Calculated properties

hydroxylated monoclinic HfO2(-111) with terminal and bridging OH densities of 2.3 and 2.3 nm⁻² respectively, band of the bend of OH bonded to Hf (one mode per cell) at the reacting site before the step O-H* + ZrCl4 → O-ZrCl3* + HCl, slab model with a cell area of 1.3 nm² / r2SCAN+rVV10 (remark: such values missed their lab check in r2SCAN+rVV10) / harmonic vibrational wavenumber ν̃ 692 cm-1
α-quartz SiO2(10-10) with 7.6 vicinal silanols per nm², band of the symmetric C-H stretch of CH3 bonded to Si (3 modes per cell) at the reacting site after the step O-H* + SiMe3(NMe2) → O-SiMe3* + HNMe2, 1.3 nm² cell / rev-vdW-DF2 (remark: such values missed their lab check in r2SCAN+rVV10; the product may have lower forms) / mean harmonic wavenumber weighted by IR intensity 2943 cm-1
amorphous InGaZnO4 with 6.9 OH per nm², band of the bend of OH bonded to Ga and In (mixed with the antisymmetric deformation of SiH3 bonded to O; the higher in wavenumber of 2 such; 2 modes per cell) at the reacting site before the step O-H* + O-SiH3* → (O)2SiH2* + H2 (earlier: SiH3(NiPr2) binds at O-H and loses NiPr2 as HNiPr2), 1.2 nm² cell / rev-vdW-DF2 (remark: such values missed their lab check in r2SCAN+rVV10; one small patch, and a learned potential made the glass) / mean harmonic wavenumber weighted by IR intensity 941 cm-1
GaN, Li_Ga–Mn_Ga pair, charge -1, Cs symmetry, local vibrational mode: the highest of 7, mostly of atoms other than the defect's Li / RPBE at r2SCAN's lattice (remark: may lie within the host's longitudinal optical band) / ω_harm 759 cm-1
AlN, N_i, charge +3, Cs symmetry, local vibrational mode: the only one, mainly a stretch of N-N / r²SCAN / ω_harm 2124 cm-1 / harmonic vibrational frequency with the defect's ¹⁴N replaced by ¹⁵N 2090 cm-1 / harmonic frequency with ¹⁵N substituted for ¹⁴N at an N site 1.13 Å from the defect N atom 2087 cm-1
bare W(110) surface, band of the antisymmetric W-O stretch of O bonded to Mo and two W (one mode per cell) at the reacting site after the step MoO2Cl2 → MoO2Cl* + Cl*, slab model with a cell area of 1.1 nm² / r2SCAN+rVV10 (remark: such values missed their lab check in r2SCAN+rVV10; the product may have lower forms) / harmonic vibrational wavenumber ν̃ 320 cm-1
bare Ru(0001) surface, band of the bend of CH bonded to two C and Ru (mixed with the C-C stretch of CH bonded to two C and Ru; the 2nd highest in wavenumber of 7 such; 2 modes per cell) at the reacting site after the step RuCp2 → Ru(C5H5)* + C5H5*, slab model with a cell area of 1.0 nm² / GGA-PBEsol (remark: such values missed their lab check in r2SCAN+rVV10; the product may have lower forms) / mean harmonic wavenumber weighted by IR intensity 1316 cm-1
bare Mo(110) surface, band of the C-H stretch of CH2 bonded to C and three Mo (the lower in wavenumber of 2 such; one mode per cell) at the reacting site after the step Et* → CH2=CH2* + H* (earlier: Et is adsorbed alone), slab model with a cell area of 1.1 nm² / GGA-PBEsol (remark: such values missed their lab check in r2SCAN+rVV10; the product may have lower forms) / harmonic vibrational wavenumber ν̃ 2316 cm-1
cubic ZnS, S_Zn, charge +2, Cs symmetry, further mode above the host's phonon bands: the 4th highest of 7 calculated, largest on an S with 4 Zn as neighbours / r²SCAN (remark: the structure may be metastable in r2SCAN; the ground state's spin is unsure; the defect has a further local mode, which wasn't calculated) / ω_harm 378 cm-1
MgO, Ga_Mg–H_i pair, charge 0, C3v symmetry, local vibrational mode: the highest of 2, mainly a stretch of Ga-H / HSE06 at r2SCAN's lattice / ω_harm 2331 cm-1
hydroxylated α-Al2O3(0001), with 15.3 bridging OH per nm², band of the bend of OH bonded to two Al (the highest in wavenumber of 4 such; one mode per cell) at the reacting site after the step O-SiMe3* + ZnEt2 → O-ZnEt* + SiMe3Et (earlier: SiMe3(NMe2) binds at O-H and loses NMe2 as HNMe2), 1.4 nm² cell / GGA-PBEsol (remark: such values missed their lab check in r2SCAN+rVV10; another conformer than in r2SCAN+rVV10; the product may have lower forms) / harmonic vibrational wavenumber ν̃ 980 cm-1
Ge(100)-(2×1), with one SH and one H on each dimer, and every SH on the same side of the row, loss peak (mostly the Ge-H stretch of GeH bonded to three Ge; the higher in wavenumber of 2 such) in the infrared difference spectrum (after less before, reacting groups only, field normal to the surface, 20 cm-1 line width) of the step S-H* + HfCl4 → S-HfCl3* + HCl, 1.3 nm² cell / r2SCAN+rVV10 (remark: the product may have lower forms) / harmonic vibrational wavenumber ν̃ 2079 cm-1
CdTe, P_Te–P_Te pair, charge +2, C1 symmetry, local vibrational mode: the highest of 7 found about its light atoms, shared by the defect's P and P / PBEsol at r2SCAN's lattice / harmonic mode frequency ω (64-site supercell, Brillouin zone sampled at one point) 419 cm-1
bare hexagonal La2O3(0001), band of the symmetric C-H stretch of CH3 bonded to Si (3 modes per cell) at the reacting site after the step SiMe3(NMe2) → SiMe3* + NMe2*, 1.2 nm² cell / rev-vdW-DF2 (remark: such values missed their lab check in r2SCAN+rVV10; the product may have lower forms) / mean harmonic wavenumber weighted by IR intensity 2903 cm-1
monoclinic ZrO2 [P2_1/c], Ge_Zr–Si_Zr pair, charge 0, C1 symmetry, local vibrational mode: the highest of 2, mainly a stretch of O-Si / RPBE at r2SCAN's lattice (remark: its lab check passed, but had no case like this) / ω_harm 914 cm-1
amorphous Si3N4 surface carrying 4.3 × 10¹⁴ NH2/cm² and 4.3 × 10¹⁴ NH/cm², band of the symmetric N-H stretch of NH2 bonded to Si (2 modes per cell) at the reacting site before the step N-H* + SiMe3(NMe2) → N-SiMe3* + HNMe2, slab model with a cell area of 1.2 nm² / r2SCAN+rVV10 (remark: such values missed their lab check in r2SCAN+rVV10; one small patch, and a learned potential made the glass) / mean harmonic wavenumber weighted by IR intensity 3486 cm-1 / ν_anh (Morse estimate) 3328 cm-1 / harmonic freq. (deuterated, H → D) 2520 cm-1
(2×1) Si(001) with H termination everywhere else, band of the antisymmetric Ge-H stretch of GeH3 bonded to Ge (2 modes per cell) at the reacting site after the step Ge2H6(g) → Ge2H5* + H* (at the two atoms of one dimer (bare Si and bare Ge)), slab model with a cell area of 2.4 nm² / r2SCAN+rVV10 (remark: the product may have lower forms) / mean harmonic wavenumber weighted by IR intensity 2148 cm-1 / ν_anh (Morse estimate) 2071 cm-1 / harmonic freq. (deuterated, H → D) 1531 cm-1
4H-SiC, Mg_Si–P_C pair, 4H polytype, charge 0, Cs but nearly C3v symmetry, local vibrational mode: the highest of 4, mostly of atoms other than the defect's Mg / PBEsol at r2SCAN's lattice (remark: may lie within the host's longitudinal optical band) / ω_harm 943 cm-1
α-quartz GeO2, N_O–H_i pair, charge 0, C1 symmetry, local vibrational mode: the 3rd highest of 3, a bend or wag of H across its bond to N, in a phonon gap / RPBE at r2SCAN's lattice (remark: its lab check passed, but had no case like this) / ω_harm 698 cm-1
tungstenite (WS2) [P6_3/mmc], V_W–H_i pair, 2H polytype, at the measured lattice, charge 0, Cs symmetry, local vibrational mode: the 3rd highest of 3, a bend or wag of H across its bond to S / GGA-PBEsol / ω_harm 620 cm-1
2H-WSe2 [P6_3/mmc], O_Se–V_W pair, 2H polytype, at the measured lattice, charge -2, C1 but nearly Cs symmetry, local vibrational mode: the 2nd highest of 3, an asymmetric W-O-W stretch / r²SCAN (remark: the ground state's spin is unsure) / ω_harm 464 cm-1 / harmonic mode frequency ω (72-site supercell, Brillouin zone sampled at one point) 471 cm-1 / ¹⁸O-labelled mode wavenumber in the harmonic approximation (label replacing the ¹⁶O of the defect) 439 cm-1
Si0.5Ge0.5(100) surface with OH on the dimer Si and H on the dimer Ge, in a zigzag pattern along each row, band of the bend of GeH bonded to Ge and two Si (2 modes per cell) at the reacting site before the step O-H* + MoO2Cl2 → O-MoO2Cl* + HCl, slab model with a cell area of 1.2 nm² / rev-vdW-DF2 (remark: one random arrangement of the alloy) / mean harmonic wavenumber weighted by IR intensity 531 cm-1
bare Ta(110) surface, band of the bend of CH bonded to two C and two Ta (mixed with the C-C stretch of CH bonded to two C and two Ta; the 3rd highest in wavenumber of 9 such; one mode per cell) at the reacting site after the step RuCp2 → Ru(C5H5)* + C5H5*, slab model with a cell area of 1.2 nm² / r2SCAN+rVV10 (remark: such values missed their lab check in r2SCAN+rVV10; the product may have lower forms) / harmonic vibrational wavenumber ν̃ 1164 cm-1
GaAs, As_Ga–C_As pair, charge +1, C3v symmetry, local vibrational mode: the highest of 2, 2-fold degenerate / r²SCAN / ω_harm 517 cm-1 / harmonic mode frequency ω (64-site supercell, Brillouin zone sampled at one point) 523 cm-1 / ω_harm (¹²C → ¹³C at the defect's C) 498 cm-1